Simulation summary

Crystal  System  Functional  Remark  Solute segregation energy, referenced to a substitutional site in bulk WSi2 (negative values favour segregation) [eV]
Cu substituting for Si at the (112)[1-10] symmetric tilt grain boundary in C11b WSi2  substituting on the most open Si site, one solute atom per 0.82 nm²  r²SCAN  not checked against measurements  -0.21